First-principles data

monoclinic VSI [No. 12], transition: either by HSE06 fit to orders, Monte Carlo (remark: from a model that lacks a coupling along its rows) => magnetic transition temperature from a fit to HSE06 energies of spin configurations 348 K